[LAK on r2SCAN geometries] a-InGaZnO4 (cooling rate 270 K/ps), Zn atom (bonded to 4 O; 3.29 Å from the defect) at interstitial H (charge -1; as H on metal; nearest metals In at 1.8 Å, Zn at 2.1 Å, In at 2.8 Å, Ga at 3.1 Å and Zn at 3.3 Å) (remark: such values missed their lab check; a learned potential made the glass; usually not the lowest form at this charge; includes a lasting rearrangement of the glass): ⁶⁷Zn quadrupolar coupling constant C_Q = 25.2 MHz
[DFT (r2SCAN)] amorphous In-Zn oxide (In:Zn = 1:2), Zn atom (bonded to 4 O; 3.80 Å from the defect) at an O vacancy (charge +2; the missing O was bonded to 2 In and 2 Zn; nearest metals In at 2.2 Å, Zn at 2.3 Å, Zn at 2.4 Å, In at 2.6 Å and Zn at 3.4 Å) (remark: such values missed their lab check; a learned potential made the glass; includes a lasting rearrangement of the glass): ⁶⁷Zn quadrupolar coupling constant C_Q = -17.6 MHz, electric-field-gradient (EFG) asymmetry η = 0.30
[HSE06 on r2SCAN geometries] amorphous In-Ga-Zn oxide (In:Ga:Zn = 1:3:2), Zn atom (bonded to 4 O; 3.24 Å from the defect) at an O vacancy (charge 0; the missing O was bonded to 1 In, 1 Ga and 1 Zn; nearest metals Zn at 1.7 Å, In at 2.0 Å, Ga at 2.6 Å, Zn at 3.2 Å and Ga at 3.6 Å) (remark: such values missed their lab check; a learned potential made the glass): ⁶⁷Zn quadrupolar coupling constant C_Q = 25.8 MHz
[LAK on r2SCAN geometries] amorphous In-Zn-O with In:Zn = 1:3, Zn atom (bonded to 5 O; to 4 O without the defect; 3.61 Å from the defect) at an O vacancy (charge +2; the missing O was bonded to 1 In and 3 Zn; nearest metals Zn at 2.0 Å, Zn at 2.3 Å, In at 2.6 Å, Zn at 2.7 Å and Zn at 3.3 Å) (remark: such values missed their lab check; a learned potential made the glass): ⁶⁷Zn quadrupolar coupling constant C_Q = -13.4 MHz
[LAK on r2SCAN geometries] amorphous In-Ga-Zn oxide (In:Ga:Zn = 1:1:4), Zn atom (neighbours O at 1.91, 2.03 and 2.13 Å; H at 1.63 Å; nearest metal Zn at 2.93 Å; 1.63 Å from the defect) at interstitial H (charge -1; as H on metal; nearest metals Zn at 1.6 Å, Zn at 2.0 Å, Zn at 2.5 Å, Zn at 2.7 Å and Zn at 3.1 Å) (remark: such values missed their lab check; a learned potential made the glass; usually not the lowest form at this charge): ⁶⁷Zn quadrupolar coupling constant C_Q = -26.8 MHz, electric-field-gradient (EFG) asymmetry η = 0.29
[r2SCAN with semicore states] In-Ga-Zn oxide (amorphous, 4:2:3 metal atomic ratio), Zn atom (bonded to 4 O at 1.89 to 2.06 Å), pristine structure from quench run 1 (remark: such values missed their lab check; a learned potential made the glass): ⁶⁷Zn quadrupolar coupling constant C_Q = 25.0 MHz